Q: What does r2SCAN+rVV10//rev-vdW-DF2 give for the CCHCHCH(O)CC* fragmentation step giving CCHCHCHO* + C2* on an Mo(321) slab (remark: the same calculation in rev-vdW-DF2 missed its lab check; the barrier may be too low, as DFT didn't follow the whole path)?
A: The intrinsic activation energy of the surface step, from the adsorbed reactant is 0.43 eV.

Task: estimate the rev-vdW-DF2 result for the elementary step CHCH2CH2C* + * → CCH2CH2C* + H* on Ru(0001) (remark: this method missed its lab check).
Answer: intrinsic activation energy of the surface step, from the adsorbed reactant 0.11 eV

Task: estimate the RPBE//rev-vdW-DF2 result for the elementary step CH2CHCHCHO* + * → CH2CHCHCO* + H* on Rh(211).
Answer: intrinsic activation energy of the surface step, from the adsorbed reactant 1.20 eV